tetragonal Sr₃₂RhSn₁₆ (I4mm, No. 107) by DFT (r2SCAN) -> calculated density 3.87 g/cm^3, cohesion energy 3.04 eV atom⁻¹
Ba4Fe4(PO4)(SO4)7 (P1) by r2SCAN+U (remark: the magnetic order is undecided) -> maximum local magnetic moment 3.97 Bohr magnetons, saturation magnetization 0.02 T, min(E_non-FM) − EFM -1 meV per magnetic atom
KNa2BiO4 (P2/c) by r2SCAN+rVV10 -> formation energy from the elements -1.52 eV atom⁻¹
Na3CuNb2Sb2O12 (R-3) by DFT (r2SCAN) -> calculated density 5.00 g/cm^3, signed distance to the hull of all other phases (positive above) 44 meV/atom, cohesion energy 5.04 eV atom⁻¹
monoclinic YbSnCl₄ (P2/m, No. 10) by DFT (r2SCAN) -> formation energy from the elements -1.84 eV atom⁻¹
trigonal Pd₃IrTe₄ (P-3m1, No. 164) by DFT (r2SCAN) -> calculated density 9.87 g/cm^3, signed distance to the hull of all other phases (positive above) 111 meV/atom, cohesion energy 3.83 eV atom⁻¹, DOS at EF 0.48 per eV per atom
Zn4Ti3O10 (C2/c) by hybrid DFT (HSE06) -> formation energy from the elements -2.41 eV atom⁻¹
Mg4In4SiTe12 (C2) by hybrid DFT (HSE06) -> calculated bandgap 1.46 eV
1T-vanadium disulfide (P-3m1, No. 164) by r2SCAN+D4 -> formation energy from the elements -1.04 eV atom⁻¹
monoclinic ordered Sn₀.₅Ge₀.₅Te (Pm, No. 6) by r2SCAN+rVV10 -> magnetic moment per atom 0.00 μB/atom
rhombohedral Hf₈C₅ (R-3m, No. 166) by DFT (r2SCAN) -> bulk modulus 178 GPa
Ni9Pt7 (R-3m) by DFT (r2SCAN) -> calculated density 15.04 g/cm^3, signed distance to the hull of all other phases (positive above) 39 meV/atom, cohesion energy 5.18 eV atom⁻¹, DOS at EF 0.75 per eV per atom
tetragonal V₆TcRh (I4/mmm, No. 139) by DFT (r2SCAN) -> volume 13.3 Å³ per atom
rhombohedral NaRh₃GeO₈ (R-3m, No. 166) by DFT (r2SCAN) -> formation energy from the elements -1.21 eV atom⁻¹
orthorhombic Ce₂Si₃ (Imm2, No. 44) by DFT (r2SCAN) -> volume 23.7 Å³ per atom
orthorhombic ScInAl₂O₆ (Pna2₁, No. 33) by DFT (r2SCAN) -> calculated density 4.69 g/cm^3, signed distance to the hull of all other phases (positive above) 58 meV/atom, cohesion energy 6.09 eV atom⁻¹